Calculations on Ru4GeC3 (R3m) with SevenNet-l3i5 (machine-learned potential) yield a bulk modulus K of 144 GPa.
Calculations on L21 CuNi$_{2}$Sn with revPBE yield a DOS near E$_{F}$ (about ±0.2 eV) of 0.599 states/eV per atom and a Fermi velocity averaged over the Fermi surface of 5.714 10⁵ m/s.